Ti3Sb (titanium antimonide) in Pm-3m, #221, (111) surface, 4.7 Å film | LDA | DOS within ~0.2 eV of E_F 1.626 states/eV per atom
Ti3Bi intermetallic in C2, #5, neutral vacant titanium site (8-fold site), 32-atom cell, Ti-rich | PET-OMAD-S (machine-learned potential) | formation energy E_f 1.12 eV
CrZn6 intermetallic in I4/mmm, #139, substitutional cadmium impurity at the zinc site (site 1 of 2), 1 in 24 | r²SCAN | DOS within ~0.4 eV of E_F 0.341 states/eV per atom | spin polarisation of the electronic states near the Fermi level -1.64 % | total magnetic moment per cell 0.180 μB | max. atomic spin moment m_s 3.050 μB
RhNiCu2 intermetallic in C2/m, #12, (010) surface, 5.1 Å film | PBEsol | magnetic moment per atom 0.26 μB/atom
Cd2I3Br in Pm, #6 | HSE06+D3 | CdBr2–CdI2 mixing energy (R-3m endmembers as reference) 6.282 meV per atom
Mn4CoTe6 (manganese cobalt telluride) in R-3, #148 | r²SCAN (remark: doubtful: the reference from which the result counts may be unsound) | Co5Te6–Mn5Te6 mixing energy (R-3 endmembers as reference) 5.572 meV per atom
MgCd4S5 (magnesium cadmium sulfide) in I-4m2, #119 | PET-OMat-S+D3(BJ) (machine-learned potential) | volume 24.6 Å³/atom
Y2ZrRh3 intermetallic in P-3m1, #164, (10-10) surface, 8.2 Å film | HSE06 (remark: doubtful: it includes the strain energy of another functional's geometry) | surface energy per unit area 1.34 J/m²
Zr5Sn4 in P63/mcm, Pb substituting for Sn (8-fold site), 12.5% Pb | r²SCAN | a-axis length 8.829 angstrom | lattice parameter c 5.992 angstrom | average distance from the dopant site to its 8 nearest neighbors 2.934 angstrom | relative change in mean atomic volume 0.675 %
TaW3N4 (tantalum tungsten nitride) in Pmm2, #25, substitutional antimony impurity at the tungsten site (site 2 of 3), 1 in 12 | HSE06 | DOS within ~0.4 eV of E_F 0.238 states/eV per atom
Pd in Fm-3m, Nb substituting for Pd, 1 in 27 | OFR2 | DOS within ~0.4 eV of E_F 1.423 states/eV per atom
TaNiSi in R-3m, Zn substituting for Si, 1 in 8 | r2SCAN-L (remark: doubtful: it includes the strain energy of another functional's geometry) | substitution energy E_sub 0.84 eV
Ag5Sn intermetallic, thin (010)-oriented layer, about 9 Å thick ({110} on the underlying cubic axes), with Cu for the outermost Ag | HSE06 | DOS within ~0.2 eV of E_F 0.183 states/eV per atom
MnAlSi (manganese aluminum silicide) in P4/nmm, #129, (001) surface, 17.1 Å film | HSE06 | magnetic moment per atom 1.05 μB/atom
Hf2NbVN4 (hafnium niobium vanadium nitride) in Cm, #8, neutral vacant vanadium site, 32-atom cell | HSE06 | DOS within ~0.4 eV of E_F 0.170 states/eV per atom
NbRhNi4 in F-43m, neutral Ni vacancy, 24-atom cell | mBEEF | DOS within ~0.4 eV of E_F 1.113 states/eV per atom
ilmenite-type SnZnO3 in R-3, #148, substitutional cadmium impurity at the tin site, 1 in 8 | r²SCAN | total magnetic moment per cell 2 μB | max. atomic spin moment m_s 0.247 μB
Ca2SnO4 (calcium tin oxide) in Imma, #74, substitutional bismuth impurity at the tin site, 1 in 4 | r²SCAN (remark: doubtful: the moment doesn't fit the electron count, so bands are partly filled on this k-mesh) | calculated largest spacing between adjacent energy levels near the Fermi level 1.294 eV | calculated highest occupied to lowest unoccupied eigenvalue gap 0.000 eV; vs lab value: undoped Ca2SnO4 (Pbam): band gap 5.05 eV
NbRuCu intermetallic in I4mm, #107, (110) surface, 4.6 Å film | PBEsol+DMFT | largest long-lived d-shell local moment in the paramagnetic state 0.157 μB | largest instantaneous d-shell moment m_inst 1.747 μB | effective mass enhancement 1.141
WPt5 intermetallic in Cmmm, #65, neutral vacant platinum site (site 1 of 3), 36-atom cell, Pt-rich | PBEsol | formation energy E_f 1.17 eV
Rh2O3(II)-type Al2O3, substitutional antimony impurity at the aluminum site, 1 in 16 | HSE06 | calculated largest spacing between adjacent energy levels near the Fermi level 4.488 eV | calculated highest occupied to lowest unoccupied eigenvalue gap 4.488 eV; vs lab value: undoped Al2O3 (phase not stated): band gap 8.8 eV (approximate)
V6AlSn in Pm-3, Ga substituting for Al, 1 in 4 | PBEsol | substitution energy E_sub -0.21 eV
Ag3Al4 intermetallic in R-3m, #166, (11-20) surface, 7.4 Å film | EAM (force field) | surface energy per unit area 1.09 J/m²
Ge2Te2S in Cmc21 | LDA (remark: doubtful: it includes the strain energy of another functional's geometry) | enthalpy of formation -0.13 eV/atom
Sr2Ni2Pd4Sn in C2 | HSE06 | DOS within ~0.4 eV of E_F 0.282 states/eV per atom | Sr2Pd6Sn–Sr2Ni6Sn mixing energy (C2/m endmembers as reference) 17.77 meV per atom
Ti3Ta2Nb2Ru7 intermetallic in Pm, #6, neutral vacant ruthenium site (site 3 of 7), 28-atom cell | PBEsol | DOS within ~0.4 eV of E_F 0.679 states/eV per atom
Hg2AgBSe4 (100) in I-4, #82, 14.4 Å film | HSE06 (remark: doubtful: it includes the strain energy of another functional's geometry) | surface energy per unit area 0.39 J/m²
LaFe2Si (lanthanum iron silicide), thin (11-20)-oriented layer, about 8 Å thick (on the ordered crystal's own axes), with Os for the outermost Fe | MS1 | DOS within ~0.2 eV of E_F 0.648 states/eV per atom | spin polarisation of the electronic states near the Fermi level 1.43 % | max. atomic spin moment m_s 1.906 μB
In2Al3P5 in Cm, Zn substituting for Al (site 2 of 3), 1 in 9 | r2SCAN+D4 | calculated largest spacing between adjacent energy levels near the Fermi level 1.871 eV | calculated highest occupied to lowest unoccupied eigenvalue gap 0.000 eV
Hf2Ni2Sn in P42/mnm | HSE03 | calculated band gap E_g 0.00 eV
Hg2Cd2SeS3 in Cm, #8 | SevenNet-0+D3(BJ) (machine-learned potential) | volume 26.5 Å³/atom
Zr2PtGa2 in P4/mbm, neutral Pt vacancy, 30-atom cell | r²SCAN | average outward relaxation of the first-neighbor shell around the defect -0.097 angstrom | largest atomic shift in the host crystal 0.186 angstrom